Simulation summary

initially bare Au(100), after adsorbing 8.9 I per nm², removal of one surface atom as AuI(g), 1.34 nm² cell by RPBE//r2SCAN+rVV10 (remark: not checked against measurements; a rebuilt layer, which a real surface needn't reach; an upper bound) => lowest removal energy found among the sites, with any ligands supplied by the surface 1.16 eV
O-covered Ir(100) at a coverage of 6.8 O atoms/nm², starting from the clean surface, removal of one surface atom as IrO3(g), surface unit cell of 1.18 nm² by RPBE//r2SCAN+rVV10 (remark: not checked against measurements; an upper bound) => lowest removal energy found among the sites, with any ligands supplied by the surface 4.64 eV
initially bare Si(111), with adatoms and rest atoms (2×2), after adsorbing 11.7 Cl per nm², removal of one surface atom as SiCl3(g), 1.53 nm² cell by r2SCAN+rVV10 (remark: not checked against measurements; a rebuilt layer, which a real surface needn't reach; an upper bound) => lowest removal energy found among the sites, with any ligands supplied by the surface 1.86 eV
tetragonal SrTiO<sub>3</sub>(001) with a SrO top layer, originally bare, after O-to-Cl substitution of 7.4 O per nm² at 2 Cl per replaced O, removal of one surface atom as TiCl4(g), surface unit cell of 1.21 nm² by r2SCAN+rVV10 (remark: not checked against measurements; a rebuilt layer, which a real surface needn't reach; an upper bound) => lowest removal energy found among the sites, with any ligands supplied by the surface 5.05 eV
initially bare Rh(100), after adsorbing 13.9 Br per nm², removal of one surface atom as RhBr3(g), 1.15 nm² cell by rev-vdW-DF2//r2SCAN+rVV10 (remark: not checked against measurements; a rebuilt layer, which a real surface needn't reach; an upper bound; its electronic state is in doubt; r2SCAN+rVV10's magnetism here may be an artefact) => lowest removal energy found among the sites, with any ligands supplied by the surface 4.08 eV
diamond (100) surface, initially bare with (2×1) symmetric dimers, with 11.9 × 10¹⁴ Cl atoms/cm² adsorbed, removal of one surface atom as CCl4(g), surface unit cell of 1.01 nm² by r2SCAN+rVV10 (remark: not checked against measurements; an upper bound; its electronic state is in doubt; r2SCAN+rVV10's magnetism here may be an artefact) => lowest removal energy found among the sites, with any ligands supplied by the surface 2.85 eV
clean InP(110) surface after uptake of 12.2 Br atoms/nm², removal of one surface atom as InBr2(g), surface unit cell of 1.47 nm² by HSE06//r2SCAN+rVV10 (remark: not checked against measurements; a rebuilt layer, which a real surface needn't reach; an upper bound) => lowest removal energy found among the sites, with any ligands supplied by the surface 2.48 eV
restructured a-Al<sub>2</sub>O<sub>3</sub> with F after adsorption of 7.2 HF molecules per nm², removal of one surface atom as AlF3(g), surface unit cell of 1.11 nm² by HSE06//r2SCAN+rVV10 (remark: not checked against measurements; a rebuilt layer, which a real surface needn't reach; an upper bound; one patch of a glass that a learned potential made) => lowest removal energy found among the sites, with any ligands supplied by the surface 2.20 eV
initially clean rutile GeO<sub>2</sub>(110) with 2.8 O atoms per nm² each replaced by 2 Cl atoms, removal of one surface atom as GeCl4(g), surface unit cell of 1.07 nm² by rev-vdW-DF2//r2SCAN+rVV10 (remark: not checked against measurements; an upper bound; sensitive to the slab's thickness) => lowest removal energy found among the sites, with any ligands supplied by the surface 2.19 eV
initially clean β-Si<sub>3</sub>N<sub>4</sub>(10-10) with 4.5 N/nm² replaced by Br (3 Br per N), removal of one surface atom as SiBr4(g), surface unit cell of 1.32 nm² by HSE06//r2SCAN+rVV10 (remark: not checked against measurements; a rebuilt layer, which a real surface needn't reach; an upper bound) => lowest removal energy found among the sites, with any ligands supplied by the surface 3.12 eV
F-covered W(100) at a coverage of 20.0 F atoms/nm², starting from the clean surface, removal of one surface atom as WF6(g), surface unit cell of 0.80 nm² by rev-vdW-DF2//r2SCAN+rVV10 (remark: not checked against measurements; a rebuilt layer, which a real surface needn't reach; an upper bound; r2SCAN+rVV10's magnetism here may be an artefact) => lowest removal energy found among the sites, with any ligands supplied by the surface 0.16 eV
hexagonal La<sub>2</sub>O<sub>3</sub>(0001), originally bare, with an adsorbed HF density of 11.6 nm⁻², removal of one surface atom as LaF3(g), surface unit cell of 1.20 nm² by HSE06//r2SCAN+rVV10 (remark: not checked against measurements; a rebuilt layer, which a real surface needn't reach; an upper bound) => lowest removal energy found among the sites, with any ligands supplied by the surface 3.31 eV